First-principles data

AlHf3N2 [P63/mmc], (10-12) surface
functional: r2SCAN
surface energy σ: 2.04 J/m²

sodium molybdenum oxide NaMo2O5 [No. 2], (001) surface
functional: r2SCAN
surface energy σ: 0.36 J/m²

Mg2Cu3Be intermetallic [No. 194], (11-22) surface
functional: PBEsol
surface energy σ: 1.57 J/m²

BeSi2B2(0001) slab [No. 186]
functional: r2SCAN
remark: may be polar
surface energy σ: 1.67 J/m²

Rb4NaVWO4F8(001) slab [No. 8]
functional: r²SCAN+rVV10
remark: may be polar
surface energy σ: 0.49 J/m²

nickel scandium oxide NiScO3 [No. 14], (001) surface
functional: r2SCAN
remark: may be polar
surface energy σ: 1.71 J/m²

BeSi2C2 [P3m1], (01-12) surface
functional: r2SCAN
surface energy σ: 1.86 J/m²

hafnium zirconium germanide HfZr2Ge [No. 86], (120) surface
functional: PBEsol
surface energy σ: 1.89 J/m²

thallium lanthanum chloride Tl2LaCl5 [No. 62], (110) surface
functional: r²SCAN+rVV10
surface energy σ: 0.33 J/m²

scandium indium germanide Sc2InGe2 [No. 127], (100) surface
functional: r2SCAN
surface energy σ: 0.73 J/m²

hafnium tin carbide Hf6Sn3C4 [No. 194], (0001) surface
functional: r2SCAN
surface energy σ: 0.54 J/m²

AuRuTe4 [P2/m], (10-1) surface
functional: r²SCAN+rVV10
surface energy σ: 0.70 J/m²

LaAlN2 [P3121], (01-11) surface
functional: r²SCAN+rVV10
remark: may be polar
surface energy σ: 1.97 J/m²

scandium nickel arsenide Sc2NiAs [No. 26], (010) surface, no spin
functional: r2SCAN
surface energy σ: 1.34 J/m²

copper metagermanate(100) slab [No. 12]
functional: r²SCAN+U+rVV10
surface energy σ: 0.23 J/m²

IrPd2Sb2Te(013) slab [No. 62]
functional: r2SCAN
surface energy σ: 0.70 J/m²